Task: estimate the DFT (r2SCAN) result for orthorhombic Sc2CoNi2Si5 [Ibam].
Answer: mean atomic volume 13.7 Å³ per atom